Computed values

We ran DFT-r2SCAN on interstitial hydrogen near the interface between amorphous Al2O3 and bixbyite In2O3(001) (0.6 Å into the amorphous Al2O3 from interface 2, bonded to 1 O at charge +1, bonded to 2 Al at charge -1) (remark: one site in one model; a metastable level in HSE06; its depth differs with its charge; the same calculation in HSE06 missed its lab check) and found that its transition level above valence band of bixbyite In2O3 (0/-1) is 1.57 eV.